Computed values

Calculations on a Pt interstitial in luzonite-type AlGa3As4 (ordered alloy) with DD-RSH-CAM (remark: a lower state may be missing; this method missed its lab check on levels) yield a ZPL (e⁻ capture at q = +1) of 1.65 eV, a Franck-Condon shift dFC for capture of an electron by a center of charge +1 of 0.18 eV, a mean phonon energy of the q → q − 1 electron-capture transition with q = +1 of 24 meV, a lower-bound estimate of the Huang–Rhys parameter S for electron trapping in charge state +1 of 7.6, a classical energy barrier to non-radiative electron capture by the defect in charge state +1 of 2.94 eV and a free-to-bound emission peak (radiative electron capture, initial q = +1) of 1.47 eV.
Calculations on a Sb substitutional on In in AlInP2 (space group P-4m2, No. 115) with HSE06 hybrid DFT yield a ZPL (e⁻ capture at q = +2) of 1.27 eV, a Franck-Condon shift dFC for capture of an electron by a center of charge +2 of 0.29 eV, a mean phonon energy of the q → q − 1 electron-capture transition with q = +2 of 38 meV, a lower-bound estimate of the Huang–Rhys parameter S for electron trapping in charge state +2 of 7.7, a classical energy barrier to non-radiative electron capture by the defect in charge state +2 of 0.81 eV and a free-to-bound emission peak (radiative electron capture, initial q = +2) of 0.98 eV.
Calculations on a Si interstitial in hexagonal GeO2 with HSE06 hybrid DFT (remark: a lower state may be missing; a charge may not be stable; the guest may have taken a host atom's site; this method missed its lab check on levels) yield a ZPL (e⁻ capture at q = +3) of 4.19 eV, a Franck-Condon shift dFC for capture of an electron by a center of charge +3 of 1.40 eV, a mean phonon energy of the q → q − 1 electron-capture transition with q = +3 of 58 meV, a lower-bound estimate of the Huang–Rhys parameter S for electron trapping in charge state +3 of 24.1, a classical energy barrier to non-radiative electron capture by the defect in charge state +3 of 1.39 eV and a free-to-bound emission peak (radiative electron capture, initial q = +3) of 2.79 eV.
Calculations on a Pt substitutional on Ga in Al3GaP4 (space group P-43m, No. 215) (ordered alloy) with HSE06 hybrid DFT yield a zero-phonon line for hole capture in charge state -1 of 1.28 eV, a relaxation energy for hole capture in charge state -1 of 0.26 eV, an average vibrational quantum for hole capture by a center of charge -1 of 35 meV, a HR factor S, lower limit (h⁺ capture, charge state -1) of 7.5, a classical barrier ΔEb for non-radiative hole capture in the -1 charge state of 0.99 eV and a free-to-bound emission peak (radiative hole capture, initial q = -1) of 1.02 eV.